La1 O3 Y1 [P3m1, No. 156], +0.75% biaxial strain parallel to (10-10)
functional: DFT (PBE)
E(ε) − E(0): 0.301 meV atom⁻¹
average in-plane normal stress (+ tensile, − compressive): 0.520 GPa

Si5 Sn1 [I-4m2, No. 119]
functional: DFT (PBEsol)
formation enthalpy: 0.09 eV atom⁻¹

Ba3Ti2SnO9 [Cmmm], -2% biaxial strain in the (001) plane
functional: rigid-ion Morse (force field)
E(ε) − E(0): 8.688 meV atom⁻¹
average in-plane normal stress (+ tensile, − compressive): -5.459 GPa

ordered Ga0.75In0.25N [I4/mmm, No. 139], at the lattice parameters of Sc3InN4
functional: DFT (PBEsol)
lowest zone-center optical phonon frequency (negative if imaginary): -190.4 cm^-1